DFT results

compound  symmetry  case  method  N(E) within ~0.2 eV of EF [states/eV per atom]  average band velocity magnitude at EF [10⁵ m/s]
Ta3Co  Cmmm  at 8 GPa  DFT-r2SCAN  1.018  3.229